First-principles data

Calculations on MnFeNi$_2$ in No. 65 (+2.4% biaxial strain in the (100) plane) with MEAM (force field) yield a volume of 12 Å³/atom. Calculations on ordered Hf$_{0.25}$Ti$_{0.75}$O$_2$ in No. 71 (+3.6% biaxial strain in the (001) plane, other dimensions held) with r²SCAN (remark: doubtful) yield an energy relative to the unstrained cell of 52.08 meV/atom.